Calculated properties

According to r2SCAN+rVV10, a (010)-oriented surface of CdTe3Zn2 in Cc, monoclinic has a semilocal electron affinity of 3.85 eV and a semilocal ionisation energy of 5.41 eV.
According to a fit to the RPA's screening (on r2SCAN's bands), HfSnO4 in Cmmm has an inverse range of the screening of 1.45 Å⁻¹.
At the r2SCAN level, the (20-21) surface of ScNi6Ge4 in P-6m2 (remark: on the NiGe side of (20−21), C next to Ni, O to Ni and Sc) shows a barrier to splitting adsorbed CO2 in r2SCAN of 0.26 eV and a transition-state energy for splitting CO2 in r2SCAN of -1.08 eV.
According to PBEsol, B20 GeRu has a volume of 14 Å³/atom.
According to r2SCAN+rVV10, Zr2Ir in I4/mcm has a bulk modulus of 142 GPa.
At the the study of adsorption in HSE06 (starting from r2SCAN's structures) level, the (001) surface of α-WB in I41/amd shows an adsorption energy of CO by HSE06 of -1.873 eV.
At the HSE06 level, AuN2Sb in I-42d, tetragonal shows a calculated band gap of 0.0 eV.
At the r2SCAN+U+rVV10 level, Gd2Mo3O12 in C2/c shows a shear modulus of 33 GPa and a Young's modulus of 87 GPa.
According to HSE06, InSn16(BF4)7F28 in Cm has a calculated band gap with spin-orbit coupling of 4.65 eV.
According to r2SCAN, BMn6Si2 in P-62m, hexagonal has a volume of 12 Å³/atom.
At the r2SCAN level, CrMoZr in Imma, orthorhombic shows a largest atomic moment of 2.24 μB, a magnetisation of 0.00 T, a size of the spin polarisation at Fermi level of 0.00 % and a lead of parallel spins over the best other order of -143 meV per magnetic atom.
At the the study of doping limits (r2SCAN, against HSE06's band edges) level, GaO6SbTi in P42nm, tetragonal shows a n-type doping limit below the conduction-band bottom of 0.76 eV and a p-type doping limit above the valence-band top of 2.30 eV.
At the r2SCAN+rVV10 level, AlAs3In2 in I-4m2, tetragonal shows a density of 5.09 g/cm³, an energy above competing phases of 13 meV/atom and a cohesive energy of 3.47 eV/atom.
According to r2SCAN, a (111)-oriented surface of Ru5Sc4Ta in P4/mmm, tetragonal has a surface energy of 2.4 J/m2.
According to r2SCAN, with faces that a learned potential relaxed and DFT didn't, O32SiTi15 in P1, triclinic has a formation energy of a 5 nm particle, from slabs that a learned potential relaxed and DFT didn't of -3.139 eV per atom.
According to r2SCAN, HNO2PRb in R-3, rhombohedral has a volume of 14 Å³/atom.